Task: estimate the BEEF-vdW result for In3Ag2RhLa3 (space group P31m, trigonal).
Answer: DOS within ~0.4 eV of EF 0.946 states/eV per atom